r2SCAN+rVV10 run on pristine Ru(0001), reaction CoCp2 → C10H9Co* + H* (by C-H scission; CoCp2 = bis(cyclopentadienyl)cobalt) at a full inhibitor layer of acetylacetone (enol) (bound by Hacac → C5H7O2* + ½ H2; 2.5 per nm²), less one molecule per cell,, 1.57 nm² surface unit cell finished: atoms-in-molecules (AIM) charge of the reacting Ru atom at the transition state = 0.10 e, atoms-in-molecules (AIM) charge of the reacting C atom at the transition state = -0.17 e, atoms-in-molecules (AIM) charge of the reacting H atom at the transition state = -0.01 e